First-principles data

ωB97M-V//ωB97X-D3(BJ) predicts that the gas-phase dissociation PH2(OSiMe3)⁺ → PH(OSiMe3) + H⁺ (remark: not checked against measurements) has a dissociation energy at 0 K of 8.35 eV. ωB97M-V//ωB97X-D3(BJ) gives the gas-phase reaction TiF2(NH2)⁻ → TiF(NH2)⁻ + F (remark: not checked against measurements; a ground state's spin is unsure; spin-contaminated) a dissociation energy at 0 K of 6.29 eV. ωB97M-V//ωB97X-D3(BJ) gives gas-phase fragmentation of the TiF4(CO)⁻ anion to TiF4⁻ and neutral CO (remark: not checked against measurements) a dissociation energy at 0 K of 0.06 eV. ωB97M-V//ωB97X-D3(BJ) gives the gas-phase reaction MoF(NH2)⁻ → Mo(NH2)⁻ + F (remark: not checked against measurements; a ground state's spin is unsure) a dissociation energy at 0 K of 5.80 eV. ωB97M-V//ωB97X-D3(BJ) predicts that the gas-phase dissociation SnMe3(dmae)⁺ → SnMe2(dmae)⁺ + CH3 (dmae: 2-dimethylaminoethoxo) (remark: not checked against measurements) has a dissociation energy at 0 K of 0.57 eV. ωB97M-V//ωB97X-D3(BJ) predicts that the gas-phase dissociation IrCp(C2Me2)⁺ → Ir(C2Me2) + Cp⁺ (C2Me2: 2-butyne) (remark: not checked against measurements) has a dissociation energy at 0 K of 6.07 eV. ωB97M-V//ωB97X-D3(BJ) predicts that the gas-phase dissociation AlCl(OEt)⁺ → Al(OEt)⁺ + Cl (remark: not checked against measurements) has a dissociation energy at 0 K of 4.51 eV. ωB97M-V//ωB97X-D3(BJ) predicts that the gas-phase dissociation AlMe2(O2CH)⁺ → AlMe2⁺ + O2CH (remark: not checked against measurements) has a dissociation energy at 0 K of 3.02 eV.